## Zr6P2O (C2/m), neutral Zr vacancy (15-fold site), 27-atom cell
PBE results
density of states within about 0.4 eV of the Fermi level: 0.639 states/eV per atom

## C40 NbSi₂ (P6₂22)
r²SCAN+rVV10 results
remark: doubtful: it includes the strain energy of another functional's geometry
energy of formation: -0.56 eV per atom
experimental value: formation enthalpy -138 kJ/mol (298 K)

## C54 TiSi₂ (010) (Fddd), 6.1 Å thick layer
PBE results
remark: doubtful: it includes the strain energy of another functional's geometry
surface energy: 1.88 J/m²

## Zr₂NiZnAl₂ (010) (C2/m), 5.7 Å thick layer
PBEsol results
surface energy: 1.92 J/m²